First-principles data

compound & space group & system & functional & result \\
\hline
As3N5 & Imm2 & - & r²SCAN & longest As–X distance (X = first-shell neighbor) 1.884 Å \\
KNaGeAs2 & Ima2 & biaxially strained by -1.5% in the (001) plane & GGA-PBE & longest As–X distance (X = first-shell neighbor) 2.483 Å; strain component in the direction normal to (001) 1.222 % \\
RuAs & Pnma & -1% uniaxial deformation along [001] & r²SCAN & longest As–X distance (X = first-shell neighbor) 2.565 Å; average transverse strain 0.422 % \\
Ga3Al3N4As2 & Pmm2 & +2% uniaxial deformation along [010] & r²SCAN & longest As–X distance (X = first-shell neighbor) 2.366 Å; average transverse strain -0.591 % \\
arsenopyrite FeAsS & - & biaxially strained by -0.75% in the (001) plane & GGA-PBEsol & longest As–X distance (X = first-shell neighbor) 2.375 Å; strain component in the direction normal to (001) 0.287 % \\
Al2Ga4P3As3 & P1 & - & r²SCAN & longest As–X distance (X = first-shell neighbor) 2.453 Å \\
ordered In0.875Al0.125As & Pmm2 & biaxially strained by +4.5% in the (001) plane & r²SCAN & longest As–X distance (X = first-shell neighbor) 2.702 Å; strain component in the direction normal to (001) -4.983 % \\
ordered GaP0.75As0.25 & Amm2 & pressure: 1.5 GPa & GGA-PBE & longest As–X distance (X = first-shell neighbor) 2.439 Å; volumetric change -1.956 % \\
GaAlAsP & Pm & -1.5% uniaxial strain along [010] & GGA-PBEsol & longest As–X distance (X = first-shell neighbor) 2.441 Å; average transverse strain 0.367 % \\
Ga3PAs2 & Cm & -2% uniaxial strain along [010] & GGA-PBE & longest As–X distance (X = first-shell neighbor) 2.493 Å; average transverse strain 0.428 % \\
Ga7AlP3As5 & Cm & biaxially strained by +0.8% in the (001) plane & GGA-PBEsol & longest As–X distance (X = first-shell neighbor) 2.472 Å; strain component in the direction normal to (001) -0.595 % \\
MnFeAs2O6 & Cm & biaxially strained by +0.5% in the (001) plane & GGA-PBE & longest As–X distance (X = first-shell neighbor) 1.873 Å; strain component in the direction normal to (001) -0.951 % \\